First-principles data

## monoclinic HfSi3O8 in C2, #5
WC results
conduction-band effective mass: 0.71 m_0

## Al4SeS3 in Pm
PBE results
conduction-band effective mass: 1.00 m_0

## orthorhombic In2B2N3P in Pmm2, #25, at 2 gigapascals
rev-vdW-DF2 results
conduction-band effective mass: 0.24 m_0

## tetragonal LaYAl2O6 in P4/mmm, #123
PBE results
conduction-band effective mass: 0.53 m_0